DFT results

We ran MS1 on monoclinic SnGe2SiSe8 [#3] and found that its formation energy is -0.32 eV/atom.

When orthorhombic Y2Al [#62] is calculated with optB88-vdW (remark: doubtful: it includes the strain energy of another functional's geometry), the formation energy is -0.35 eV/atom.

We ran MACE-MPA-0 (machine-learned potential) on orthorhombic Ti2CoNi3Al10 [#38] and found that its formation energy is -0.52 eV/atom.

We ran PBEsol on Hf2ZrTaFe8 [P3m1] and found that its formation energy is -0.30 eV/atom.